formula & symmetry & case & functional & remark & result \\
\hline
tetragonal Hf$_{0.5}$Zr$_{0.5}$O$_{2}$:Lu,Ta (P42/nmc, 6.25% Lu and 6.25% Ta relative to all cations) & - & fully relaxed Hf$_{14}$Zr$_{14}$Lu$_{2}$Ta$_{2}$O$_{64}$ supercell, one special quasi-random structure & r2SCAN & not checked against measurements & shortest edge of the pseudocubic cell 5.081 Å; middle edge of the pseudocubic cell 5.086 Å; longest edge of the pseudocubic cell 5.222 Å \\
amorphous In-Ga-Zn oxide (In:Ga:Zn = 2:2:1) & - & 11 O atoms (those within 4 Å of the defect) at interstitial H (charge -1; as H on metal; nearest metals In at 1.9 Å, In at 1.9 Å, Zn at 3.0 Å, Ga at 3.3 Å and In at 3.4 Å) & r2SCAN & not checked against measurements; a learned potential made the glass; usually not the lowest form at this charge; without the cell's charged background, about 0.2 eV higher per unit of positive charge & mean initial-state O 1s binding-energy shift (relative to the same atoms without the defect) -0.12 eV \\
HF on alpha-cristobalite SiO$_{2}$(101) bearing 4.9 surface F per nm² & - & molecularly adsorbed at 0.61 per nm² & ωB97M-V//r2SCAN+rVV10 & not checked against measurements & adsorption energy (negative if bound) -0.22 eV \\
organosilicate glass (SiCOH) with two methyl groups to three Si (modelled as Si27C18O45H54) & - & reaction Si-CH3 + H2 → Si-H + CH4 of one molecule with one Si-CH3 bond, mean over 3 typical bonds & rev-vdW-DF2 on r2SCAN+rVV10 geometries & the same calculation in r2SCAN+rVV10 missed its lab check on reaction energies; the glass is a bond-switching model & reaction energy (from the free gas and the empty glass, with the by-product removed to the gas, negative if favourable) -0.03 eV \\
interstitial O in non-crystalline In-Zn oxide of metal ratio In:Zn = 1:3 & - & at a site where it rests at charge 0 as a peroxide ion, with O bonded to Zn at 1.98 Å, In at 2.18 Å, and O bonded to Zn at 1.94 Å, Zn at 2.08 Å, In at 2.27 Å & r2SCAN & a learned potential made the glass; not checked against measurements, and a related check on crystals missed; a single hole may be bound too weakly; one site in one model & transition level below conduction band (-1/-2) 0.61 eV; transition level above valence band (-1/-2) 0.36 eV \\
wurtzite BeO with Mg on 16.7% of the cation sites & - & stress-free, one quasi-random Be40Mg8O48 cell & HSE06 & not checked against measurements & longitudinal sound speed along c at open circuit 11.06 km/s \\
Hf$_{3}$Te$_{2}$ & I4/mmm, No. 139 & r2SCAN-optimized geometry & LAK & without dispersion, so weakly bound layers or chains may lie too far apart & ballistic conductance per area (across the (001) plane) 0.0681 ×10¹⁵ S/m²; ballistic conductance per area (across the (100) plane) 0.333 ×10¹⁵ S/m²; ballistic conductance per area (across the (110) plane) 0.324 ×10¹⁵ S/m²; ballistic conductance per area (across the (101) plane) 0.327 ×10¹⁵ S/m²; ballistic conductance per area (across the (111) plane) 0.321 ×10¹⁵ S/m² \\
reaction BC* → B* + C* on Ru/Si-terminated CsCl-type RuSi(110) & - & - & harmonic transition-state theory on RPBE//rev-vdW-DF2 & - & log10 of the backward rate constant in s⁻¹ (300 °C, per site at unit coverages) 9.1 \\
elementary step CHCCHCO* + * → CCCHCO* + H* on Ru(10-11) & - & - & optB88-vdW//rev-vdW-DF2 & the same calculation in rev-vdW-DF2 missed its lab check & activation barrier from the adsorbed reactant 0.99 eV; energy of the transition state relative to the gas-phase reactant -3.99 eV \\
polar orthorhombic Hf$_{0.5}$Zr$_{0.5}$O$_{2}$ with both Sn substitution (6.25% of cation sites) and uncompensated O-site vacancies (1.56% of O sites) & - & fully relaxed (zero stress), one Hf$_{15}$Zr$_{15}$Sn$_{2}$O$_{63}$ SQS realization, single ferroelectric domain, Voigt axes 1 ∥ long lattice vector and 3 ∥ P counted from fluorite & PBEsol & not checked against measurements & elastic constant C44 81 GPa; elastic constant C55 80 GPa; elastic constant C66 114 GPa \\
gas-phase reaction Ta(allyl)Cl4 → TaCl4 + allyl & - & - & a collision-limit estimate on ωB97M(2)//PBE0-D3(BJ) & not checked against measurements & log10 of an upper bound on the high-pressure rate constant in s⁻¹ (200 °C) -2.1; log10 of an upper bound on the high-pressure rate constant in s⁻¹ (300 °C) 1.6; log10 of an upper bound on the high-pressure rate constant in s⁻¹ (400 °C) 4.1 \\
ionization equilibrium [SbCl(OH)$_{2}$] + H$_{2}$O ⇌ H⁺ + [SbCl(OH)$_{3}$]⁻ in water & - & - & DLPNO-CCSD(T)/CBS//B3LYP-D4 plus ωB97M-V/SMD solvation with no outer waters and a literature proton hydration energy & the same calculation in ωB97M-V/SMD missed its lab check; the method's mean absolute error on like measurements is 4.4 log units & pKa at 25 °C 6.9 \\
bare (110)-oriented molybdenum surface & - & F atom (bonded to N; one of 3 alike) of intact adsorbed NF3, coverage 0.89 × 10¹⁴ cm⁻² & RPBE ΔSCF on r2SCAN+rVV10 geometries & not checked against measurements; at best metastable, as a reacted form is lower & core-level F 1s binding-energy shift (relative to F bonded to N in gaseous NF3, after adding the adsorbate-free surface's work function) -4.22 eV \\
Mo–ligand bond scission in Mo(N(CH$_{3}$)$_{2}$)* forming Mo* and N(CH$_{3}$)$_{2}$* on Mo$_{3}$Si(110) with Si termination & - & - & harmonic transition-state theory on r2SCAN+rVV10//rev-vdW-DF2 & the same calculation in rev-vdW-DF2 missed its lab check on barriers & log10 of the forward rate constant in s⁻¹ (200 °C) 4.8; log10 of the forward rate constant in s⁻¹ (300 °C) 6.3; log10 of the forward rate constant in s⁻¹ (400 °C) 7.3; log10 of the backward rate constant in s⁻¹ (300 °C, per site at unit coverages) 10.7 \\
CN* → C* + N* on C-precovered Rh(111) (4.0 C atoms/nm²) & - & surface cell area 1.01 nm² & harmonic transition-state theory on rev-vdW-DF2 & this method missed its lab check on clean surfaces' barriers; the layer rearranges into a higher form than its reference, and a lower one may exist & log10 of the forward rate constant in s⁻¹ (200 °C) -6.9; log10 of the forward rate constant in s⁻¹ (300 °C) -3.7; log10 of the forward rate constant in s⁻¹ (400 °C) -1.4 \\
gaseous (SiMe2OMe)2O⁺ & - & doublet, rearranged, cation of: 1,3-dimethoxytetramethyldisiloxane & ωB97X-D3(BJ) & - & shortest C-H distance 1.097 Å; shortest C-O distance 1.342 Å; shortest Si-O distance 1.612 Å; shortest Si-C distance 1.832 Å \\
amorphous In-Ga-Zn oxide (In:Ga:Zn = 1:2:1) & - & Ga atom (bonded to 4 O at 1.85 to 1.87 Å), defect-free, quenched sample 4 & HSE06 on r2SCAN geometries & such values missed their lab check; a learned potential made the glass & quadrupole coupling C_Q of ⁷¹Ga 8.3 MHz \\
NO overlayer on tetragonal MoSi$_{2}$(112) with Si termination & - & surface cell area 1.24 nm² & rev-vdW-DF2 & not checked against measurements; the surface itself rearranges; at best metastable in rev-vdW-DF2; lies above a mixture of thinner and denser layers in rev-vdW-DF2 & mean adsorption energy per adsorbate (negative if bound) (8.1 per nm²) -2.45 eV \\
a-GaZnO (Ga:Zn = 1:1) & - & O atom (bonded to 2 Ga and 1 Zn; 2.24 Å from the defect) at an O vacancy holding one H (charge -1; as H on metal; the missing O was bonded to 2 Ga and 2 Zn; nearest metals Zn at 1.9 Å, Ga at 2.1 Å, Ga at 2.1 Å, Zn at 2.2 Å and Zn at 3.2 Å) & LAK on r2SCAN geometries & such values missed their lab check; a learned potential made the glass; metals trap two of the electrons, and in HSE06 such forms are almost never as stable as charge +1 & quadrupole coupling C_Q of ¹⁷O 5.15 MHz \\
elementary step AlH$_{3}$* + * → AlH$_{2}$* + H* on W(110) & - & - & harmonic transition-state theory on optB88-vdW//rev-vdW-DF2 & the same calculation in rev-vdW-DF2 missed its lab check on barriers & log10 of the forward rate constant in s⁻¹ (200 °C) 12.6; log10 of the forward rate constant in s⁻¹ (300 °C) 12.6; log10 of the forward rate constant in s⁻¹ (400 °C) 12.7; log10 of the backward rate constant in s⁻¹ (300 °C, per site at unit coverages) 11.4; log10 of the reaction probability per collision from the gas (300 °C) 0.0 \\
the reaction IrF6* → IrF5* + F* on Ir(211) & - & - & harmonic transition-state theory on RPBE//rev-vdW-DF2 & - & log10 of the forward rate constant in s⁻¹ (200 °C) 12.0; log10 of the forward rate constant in s⁻¹ (300 °C) 12.1; log10 of the forward rate constant in s⁻¹ (400 °C) 12.1; log10 of the backward rate constant in s⁻¹ (300 °C, per site at unit coverages) 2.3; log10 of the reaction probability per collision from the gas (300 °C) 0.0 \\
La-incorporated HfO$_{2}$/SiO$_{2}$ on Si(001) & - & O atom (bonded to 1 Si at 1.61 Å and 2 La at 2.37 to 2.44 Å; 0.2 Å into the amorphous HfO2 from the SiO2/HfO2 interface nearest the channel's upper face) in a stack & HSE06 & one small model of the interface & intrinsic-atomic-orbital (IAO) charge of O (ground state) -0.83 e \\
(110) surface of silicon with every outermost atom terminated by a single hydrogen atom & - & etch step (*Si)(*SiH)2Si(OH) + H2O(g) + H2O(g) → (*SiH)2Si(OH)2 + *SiH + H2O(g) (H2O breaking the Si-Si back bond, with a second H2O as the proton's relay), 1.25 nm² surface cell & transition-state theory on r2SCAN+rVV10 & this method missed its lab check on barriers; a higher saddle may lie on the way & log10 of the rate constant of crossing the barrier in s⁻¹ (from the adsorbed state, 25 °C) -16.9; log10 of the rate constant of crossing the barrier in s⁻¹ (from the adsorbed state, 250 °C) -5.1; log10 of the rate constant of crossing the barrier in s⁻¹ (from the adsorbed state, 600 °C) 1.1 \\
monoclinic HfO2 & P21/c & Fe on Hf's site, in its lowest form at each charge & DD-r2SCAN & the supercell may bias an open shell's anisotropy; not checked against measurements & slope of the formation energy with tensile biaxial strain in the (001) plane (charge -2, Fermi level at the valence band top) -77 meV/%; slope of the formation energy with tensile strain under uniaxial stress along [100] (charge -2, Fermi level at the valence band top) -106 meV/% \\